DFT results

[DFT (r2SCAN)] Na2Au2Ge [Fdd2]: formation energy = -0.34 eV per atom